## SiCl(ads) layer on NiSi(010) (Ni/Si-term., b < a < c), 1.16 nm² cell
optB88-vdW//rev-vdW-DF2 results
remark: not checked against measurements; lies above a mixture of thinner and denser layers in rev-vdW-DF2
mean formation energy per adsorbate (3.5 per nm², against SiH4(g), HCl(g) and H2(g)): -1.83 eV
mean formation energy per adsorbate (5.2 per nm², against SiH4(g), HCl(g) and H2(g)): -1.85 eV

## adlayer of atomic Si on Si-terminated TiSi(210) (axes b < c < a), 0.97 nm² cell
optB88-vdW//rev-vdW-DF2 results
remark: not checked against measurements
mean formation energy per adsorbate (1.0 per nm², against SiH4(g) and H2(g)): 0.14 eV
mean formation energy per adsorbate (14.4 per nm², against SiH4(g) and H2(g)): -0.17 eV
mean formation energy per adsorbate (15.4 per nm², against SiH4(g) and H2(g)): -0.12 eV
mean formation energy per adsorbate (16.4 per nm², against SiH4(g) and H2(g)): -0.06 eV